With r²SCAN+U+rVV10 shifted to the HSE06 gap, we obtain for KVBrCl4 (C2/m) a calculated absorption onset relative to the band gap of 0.17 eV, an energy at which direct absorption first reaches 10 per micrometre of 3.14 eV, a direct optical absorption coefficient α at λ = 589 nm of 0.00 per μm and a photovoltaic efficiency limit of a 0.5 μm film from direct optical transitions of 12.6 %.